Calculated properties

- Fm-3m RbF (100) covered by F-43m GaAs (110), fit 2: r2SCAN+rVV10 separation work 0.160 J m⁻², minimum atom–atom distance between film and substrate 3.51 Å, potential step due to the interface dipole 0.199 eV
- In (101)/lithium metasilicate-structured Li2SiO3 (100): r2SCAN+rVV10 (remark: this method failed a lab check: a work of adhesion's change between two substrates) ideal work of separation (W_sep) 0.350 J m⁻², effective work of adhesion min(W_sep, 2γ_metal) 0.346 J m⁻², contact angle 109 °
- I-42m NiSi3P4 (102) covered by I4/mcm Nb5Si3 (110): r2SCAN+rVV10 (remark: this method failed a lab check: work of separation) separation work 3.24 J m⁻²
- Fd-3m LiGa(110) on P-62m Pd2Si(11-21): r2SCAN+rVV10 separation work 2.14 J m⁻², minimum atom–atom distance between film and substrate 2.50 Å, work function difference (LiGa minus Pd2Si) -1.00 eV
- R-3 La4Ti3O12 (0001) covered by P-3m1 MgBr2 (0001): r2SCAN+rVV10 separation work 0.319 J m⁻², minimum atom–atom distance between film and substrate 3.28 Å, potential step due to the interface dipole 0.0807 eV
- R-3m GeSb2Te4 (0001) covered by Fm-3m CaF2 (111), fit 2: r2SCAN+rVV10 separation work 0.211 J m⁻², minimum atom–atom distance between film and substrate 3.18 Å, potential step due to the interface dipole -0.0199 eV
- P4_2/mnm CoF2 (110) covered by Pa-3 PdSb2 (100): r2SCAN+rVV10 (remark: this method failed a lab check: work of separation) separation work 0.677 J m⁻²
- P6_3/mmc MoSe2 (0001) covered by Pm-3m Ti3InN (111): r2SCAN+rVV10 (remark: this method failed a lab check: work of separation) separation work 1.30 J m⁻²
- Ia-3 Sc2O3 (110) covered by Ia-3 In2O3 (110): r2SCAN+rVV10 separation work 3.09 J m⁻², minimum atom–atom distance between film and substrate 2.09 Å, potential step due to the interface dipole 0.845 eV
- I-42m Cu2ZnSiTe4(001) on Pnma Sb2Se3(100): r2SCAN+rVV10 separation work 0.309 J m⁻², minimum atom–atom distance between film and substrate 2.39 Å, potential step due to the interface dipole 0.335 eV
- Fddd Sc2Te3 (001) covered by P2_13 RhSi (110): r2SCAN+rVV10 (remark: this method failed a lab check: work of separation) separation work 0.906 J m⁻²
- P2_12_12_1 BeO2H2 (101) covered by Fddd TiSi2 (001): r2SCAN+rVV10 (remark: this method failed a lab check: work of separation) separation work 0.799 J m⁻²
- P6_3mc CdSe (10-10) covered by P4_2/mnm SnO2 (110): r2SCAN+rVV10 separation work 1.10 J m⁻², minimum atom–atom distance between film and substrate 2.18 Å, potential step due to the interface dipole 0.776 eV
- Fm-3m TiC (100) covered by I4/mcm Ta2Si (101): r2SCAN+rVV10 separation work 3.59 J m⁻², minimum atom–atom distance between film and substrate 2.01 Å, work function difference (Ta2Si minus TiC) -0.519 eV
- Fm-3m Cu (110) covered by P6_3/mcm Nb5N6 (10-10), fit 4: r2SCAN+rVV10 separation work 3.03 J m⁻², minimum atom–atom distance between film and substrate 1.97 Å, work function difference (Nb5N6 minus Cu) -0.943 eV
- P3_221 SiO2 (01-11) covered by P-31m Li2ZrF6 (10-10): r2SCAN+rVV10 separation work 0.437 J m⁻², minimum atom–atom distance between film and substrate 1.61 Å, potential step due to the interface dipole -0.243 eV